DFT results

trigonal ClCsO₆Pd [P312, no. 149] | DFT-PBEsol (remark: doubtful: two programs disagree under PBEsol) | electron band mass 1.96 mₑ